{"compound": "trigonal Ni₃MgLi₂H₉", "space_group": "No. 164", "method": "LAK", "remark": "doubtful: it includes the strain energy of another functional's geometry", "energy of mixing ΔE_mix (reference states: LiNiH₃ and MgNiH₃, both in space group Pm-3m) [meV atom⁻¹]": -21.36}
{"compound": "monoclinic ordered Sn₀.₃₇₅Ge₀.₆₂₅Se₀.₂₅Te₀.₇₅", "space_group": "No. 8", "method": "DFT-r2SCAN", "cell parameter a [Å]": 7.863, "b-axis lattice constant [Å]": 4.237, "c-axis length [Å]": 27.80}
{"compound": "Sn2S3", "space_group": "P21/m", "system": "sheet, 2 layers", "method": "BEEF-vdW", "energy of cleavage [J/m2]": 0.23}
{"compound": "InPd4Sb3", "space_group": "Imm2", "system": "(010) surface, 16.8 Å film", "method": "DFT-r2SCAN", "vacuum work function [eV]": 4.89}
{"compound": "NiNb₅", "system": "(010)-oriented film, parent-cubic {110} orientation, thickness of about 13 Å, with replacement of the outermost niobium by titanium", "method": "HISS+SOC", "vacuum work function [eV]": 4.32}
{"compound": "Y2SnTe4", "space_group": "C2/m", "system": "(001) surface, 13.5 Å film", "method": "DFT-r2SCAN", "mean distance to the closest neighbouring atom [Å]": 2.928, "z_max − z_min of the slab's atomic positions [Å]": 13.09, "shortest interatomic contact [Å]": 2.836}
{"compound": "trigonal Ga₆P₅Sb", "space_group": "No. 156", "system": "neutral Sb-site vacancy, 48 atoms per supercell", "method": "BEEF-vdW", "remark": "doubtful", "net spin magnetisation per cell [μB]": 0.999, "maximum spin magnetic moment on a single atom [μB]": 0.102}
{"compound": "tetragonal Nb₅Se₂", "space_group": "No. 139", "system": "substitutional Sb on the Nb site (8-fold site), substitution level 1/25", "method": "r2SCAN+D3(BJ)", "cell parameter a [Å]": 3.365, "c-axis length [Å]": 23.10, "average distance from the dopant site to its 8 nearest neighbors [Å]": 2.915, "volume change per atom [%]": 0.154}